lanthanum cobalt antimonide LaCoSb2 in P4/nmm, (100) surface, slab thickness = 6.5 Å / WC (remark: doubtful) / work function 3.68 eV
orthorhombic lanthanum titanium trioxide, Br incorporated on the O sublattice (Br_O) (4-fold site), substitution level 1/24 / HSE06 (remark: doubtful: the cell isn't fully relaxed) / substitution energy 6.66 eV
LiMgBN2 in I-4m2 / LDA (remark: doubtful: it includes the strain energy of another functional's geometry) / formation energy -1.14 eV/atom
intermetallic Ni3Fe in P4/mmm, (110) surface, slab thickness = 7.0 Å / PET-OMat-S (machine-learned potential) / surface energy 2.43 J/m2
intermetallic CrPd8 in I4/mmm, (100) surface, slab thickness = 8.2 Å / PBEsol (remark: not the ground state) / density of states within about 0.2 eV of the Fermi level 1.769 states/eV per atom / spin polarisation near the Fermi level 35.74 % / largest spin moment on one atom 2.724 μB
BaLaNO in R3m, (11-20) surface, slab thickness = 7.5 Å / r2SCAN / ionization energy 2.18 eV
intermetallic MgZr2Rh in P4mm, (110) surface, slab thickness = 4.6 Å / HSE06 / work function 3.56 eV
intermetallic MgZr in P4/nmm, (101) surface, slab thickness = 8.7 Å / rev-vdW-DF2 / density of states within about 0.2 eV of the Fermi level 1.070 states/eV per atom